Computed values

* NiZn₂Ga (P6₃/mmc): HSE06 computed band gap 0.00 eV
* Ta₂Co₃Al₃ (P4mm): AM05 (remark: doubtful: it includes the strain energy of another functional's geometry) formation energy -0.28 eV per atom
* CoPd5 (R32), -1% biaxial strain in the (0001) plane: PBEsol density of states within about 0.2 eV of the Fermi level 1.284 states/eV per atom, spin polarisation near the Fermi level -65.41 %, largest spin moment on one atom 2.247 μB, energy relative to the unstrained cell 3.046 meV/atom, mean in-plane stress, positive in tension -3.767 GPa
* A-type Y₂O₃, ε_[112̄0] = -1%, uniaxial: HSE06 computed band gap 5.77 eV [measured: unstrained Y2O3 (Ia-3): band gap = 5.6 eV (approximate value)]